DFT results

[rVV10] CdS (space group P3221): frequency of the highest optical mode at Γ in the computed cell = 281.6 1/cm
[MACE-MPA-0 (machine-learned potential)] monoclinic KPSSe (space group #9): frequency of the highest optical mode at Γ in the computed cell = 479.6 1/cm
[MACE-MPA-0 (machine-learned potential)] NiCN2 (space group R-3m), -4.5% biaxial strain in the (0001) plane, other dimensions held: frequency of the highest optical mode at Γ in the computed cell = 1981 1/cm, elastic strain energy = 30.20 meV per atom, half-trace of the in-plane stress tensor (compression negative) = -11.89 GPa
[rVV10] orthorhombic Se (space group #20): frequency of the highest optical mode at Γ in the computed cell = 262.9 1/cm
[PET-MAD-S 1.6 (machine-learned potential)] A15 Ta3Si (space group Pm-3n): frequency of the highest optical mode at Γ in the computed cell = 268.5 1/cm
[r²SCAN] Zr4SiGe3Te2Se2 (space group Fmm2): frequency of the highest optical mode at Γ in the computed cell = 306.3 1/cm, energy relative to the composition-weighted average of Zr2Si2TeSe and Zr2Ge2TeSe in their P4mm forms = 2.786 meV per atom
[r²SCAN] monoclinic BrCdS2Sb (space group #12): frequency of the highest optical mode at Γ in the computed cell = 324.8 1/cm
[HSEsol] orthorhombic CdMgTi4 (space group #65): frequency of the highest optical mode at Γ in the computed cell = 336.4 1/cm, energy relative to the composition-weighted average of Ti2Mg and Ti2Cd in their I4/mmm forms = -27.13 meV per atom
[r²SCAN] CuMg2AlS4 (space group I-42m): frequency of the highest optical mode at Γ in the computed cell = 424.9 1/cm
[HSE06] rhombohedral AlGa3Mg2O8 (space group #166): frequency of the highest optical mode at Γ in the computed cell = 723.2 1/cm, energy relative to the composition-weighted average of MgAl2O4 and MgGa2O4 in their Fd-3m forms = 5.463 meV per atom
[MACE-MPA-0 (machine-learned potential)] cubic C4Cd3Mg5 (space group #215): frequency of the highest optical mode at Γ in the computed cell = 375.3 1/cm
[PET-MAD-S 1.6+D3(BJ) (machine-learned potential)] Bi3SbS4F4 (space group Pm): frequency of the highest optical mode at Γ in the computed cell = 336.6 1/cm